| Crystal | System | Method | Remark | Result |
|---|---|---|---|---|
| (111)-oriented CoSi2 with a bare surface ending in the atomic planes Si, Co, Si | surface Co atom (bonded to 7 Si, and to Ti of the adsorbate; 0.6 Å below the adsorbate-free surface's top heavy atom) beside intact adsorbed Ti(NMe2)4, areal coverage of 0.91 per square nanometer | r2SCAN ΔSCF on r2SCAN+rVV10 geometries | its lab check passed, but had no case like this; its calibration, in a metal, may not carry over | binding energy of the Co 2p3/2 photoemission line (zero at the Fermi level, calibrated using one measured line) 778.35 eV |
| bare Co(0001) | surface Co atom (bonded to H and 9 Co, and to B of the adsorbate; level with the adsorbate-free surface's top heavy atom; one of 2 alike) beside reacted B2H6 (split into B2H5 (on Co) and H (on Co)), coverage 1.19 per nm² | RPBE ΔSCF on r2SCAN+rVV10 geometries | its lab check passed, but had no case like this; its calibration, in a metal, may not carry over; other products may be lower; about the mean of a spin-split line | binding energy of the Co 2p3/2 photoemission line (zero at the Fermi level, calibrated using one measured line) 778.29 eV |
| bare RuAl (110) substrate | Co atom (bonded to 5 C and Co) of intact adsorbed dicobalt hexacarbonyl tert-butylacetylene, areal coverage of 1.00 per square nanometer | r2SCAN ΔSCF on r2SCAN+rVV10 geometries | its lab check passed, but had no case like this; its calibration, in a metal, may not carry over; at best metastable, as a reacted form is lower; less sure for a transition metal in a compound | binding energy of the Co 2p3/2 photoemission line (zero at the Fermi level, calibrated using one measured line) 779.99 eV |
| Ru(0001) surface with a 1/4 ML p(2×2) oxygen adlayer in hcp hollow sites | Co atom (bonded to 10 C) of intact adsorbed CoCp2, areal coverage of 0.99 per square nanometer | RPBE ΔSCF on r2SCAN+rVV10 geometries | its lab check passed, but had no case like this; its calibration, in a metal, may not carry over; less sure for a transition metal in a compound | binding energy of the Co 2p3/2 photoemission line (zero at the Fermi level, calibrated using one measured line) 779.47 eV |
| clean α-Al2O3(0001) | Co atom (bonded to 7 C) of intact adsorbed CoCp(CO)2, areal coverage of 0.73 per square nanometer | HSE06 ΔSCF on r2SCAN+rVV10 geometries | its lab check passed, but had no case like this; its calibration, in a metal, may not carry over; less sure, as electrons probably drifted into a level that the hole pulls down; less sure for a transition metal in a compound | binding energy E_b of the cobalt 2p3/2 level with respect to the vacuum level of the surface without adsorbates (calibrated to one measured line) 787.12 eV |
| pristine Rh(111) | Co atom (in C10H10Co2O4; bonded to 4 C and H, and to 2 Rh of the surface) of reacted dicobalt hexacarbonyl tert-butylacetylene (split into C10H10Co2O4 (on Rh) and 2 × CO (on Rh)), areal coverage of 1.01 per square nanometer | PBEsol ΔSCF on r2SCAN+rVV10 geometries | its lab check passed, but had no case like this; its calibration, in a metal, may not carry over; other products may be lower; less sure for a transition metal in a compound | binding energy of the Co 2p3/2 photoemission line (zero at the Fermi level, calibrated using one measured line) 778.93 eV |